Calculations on a neutral Ge-on-Si antisite defect (GeSi) (next to 1 Ge, 4 Si and 5 W) in monoclinic ordered WGe$_{0.5}$Si$_{1.5}$ in No. 10 (24-atom cell, from the pure elements) with revTPSS (remark: doubtful: it includes the strain energy of another functional's geometry) yield a defect formation energy of 0.7 eV. With revPBE+D3(BJ), we obtain for a neutral missing N atom (VN) (next to 3 Ge and 1 Si) in cubic ordered Ge$_{2.5}$Si$_{0.5}$N$_4$ in No. 216 (28-atom cell, from the pure elements) (remark: doubtful: it includes the strain energy of another functional's geometry) a defect formation energy of 3.5 eV. Calculations on a neutral missing Sn atom (VSn) (next to 6 Se) in trigonal SSe$_2$Sn$_3$ in No. 164 (24-atom cell, from the pure elements) with DFT (PBEsol) (remark: doubtful) yield a defect formation energy of 1.0 eV. With SevenNet-0 (machine-learned potential), we obtain for a neutral Sc vacancy (site 1 of 2) in Sc2BiAlO6 in R3 (40-atom cell, from the pure elements) a defect formation energy of 9.3 eV.